Q: What does HSE06 give for non-crystalline 58SiO2–42SrO (mol%) (remark: a learned potential made the glass)?
A: The computed gap with tail states is 5.27 eV.

Task: estimate the r2SCAN with HSE06's shift result for non-crystalline 71.6ZrO2–13.6Al2O3–14.8SiO2 (mol%) (remark: a learned potential made the glass).
Answer: computed Tauc gap 5.34 eV and refractive index at 633 nm 2.007

Q: What does r2SCAN with HSE06's shift give for amorphous Sb27In15Se58 (remark: a learned potential made the glass)?
A: The refractive index at 1550 nm is 3.331.

Q: What does r2SCAN give for non-crystalline 73Al2O3–27Na2O (mol%) (remark: a learned potential made the glass)?
A: The static dielectric constant is 7.46.